Calculated properties

Al2In3P4Sb (R3m), (11-20) facet, 8.3 Å film by HSE06 => surface energy σ 0.64 J m-2
Ga2PBi (I-42d), (110) facet, 4.2 Å film by WC (remark: doubtful: it includes the strain energy of another functional's geometry) => surface energy σ 0.46 J m-2
V3Sc2O8 (C2/m), (100) facet, 14.9 Å film by r2SCAN => surface energy σ 1.69 J m-2
Ni4TaP2 (P42/mnm), (001) facet, 7.0 Å film by r2SCAN+rVV10 (remark: doubtful: it includes the strain energy of another functional's geometry) => surface energy σ 2.47 J m-2
rutile PbO2, (001) facet, 8.5 Å film by r2SCAN => surface energy σ 1.37 J m-2
Au6MgBa2Si (R-3m), (11-20) facet, 6.7 Å film by r2SCAN => surface energy σ 0.61 J m-2
CuRu2Sc3 (P4/mmm), (110) facet, 9.1 Å film by PET-OMat-S (machine-learned potential) => surface energy σ 1.58 J m-2
ordered Ba0.5Sr1.5Zn (P4mm), (110) facet, 5.5 Å film by HSE06 (remark: doubtful: it includes the strain energy of another functional's geometry) => surface energy σ 0.40 J m-2
Al2Co3Nb (P4/mmm), (110) facet, 7.8 Å film by r2SCAN+rVV10 => surface energy σ 2.87 J m-2
Ga3PtLa (I4mm), (100) facet, 10.8 Å film by HSE06 (remark: doubtful: it includes the strain energy of another functional's geometry) => surface energy σ 1.22 J m-2
Al3NiCo2 (P3m1), (11-20) facet, 8.1 Å film by PET-OMat-S (machine-learned potential) => surface energy σ 1.52 J m-2
Zn2HgMgTe4 (P3m1), (11-20) facet, 11.0 Å film by SCAN+rVV10 (remark: doubtful: it includes the strain energy of another functional's geometry) => surface energy σ 0.30 J m-2